DFT results

Formula & System & Theory & Remark & Thermodynamic threshold energy at 0 K [eV] \\
\hline
dissociative electron attachment to gas-phase SiH₃(OCH₂CF₃) yielding SiH₂(OCH₂CF₃)⁻ + H & - & PBE0-D3(BJ)//ωB97X-D3(BJ) & not checked against measurements & 2.04 \\
gas-phase dissociative ionization e⁻ + WO2H(OiPr) → WO2(OiPr)⁺ + H + 2 e⁻ & - & PBE0-D3(BJ)//ωB97X-D3(BJ) & not checked against measurements & 11.86 \\
gas-phase dissociative electron attachment e⁻ + InMe2(OMe) → InMe2 + OCH3⁻ & - & B2GP-PLYP-D3(BJ)//ωB97X-D3(BJ) & not checked against measurements & 1.90 \\
H⁺ + CF₃O⁻ ion-pair channel of gas-phase CF₃OH under electron impact & parent molecule: trifluoromethanol & PBE0-D3(BJ)//ωB97X-D3(BJ) & not checked against measurements & 14.18 \\